Simulation summary

1. VTaCN (Pmm2, orthorhombic), 2 + 2 superlattice: PET-OMat-S (machine-learned potential) bulk modulus 309 GPa
2. HfTiGe2Si2 (F222), 1 + 1 superlattice: revPBE energy of formation -0.41 eV per atom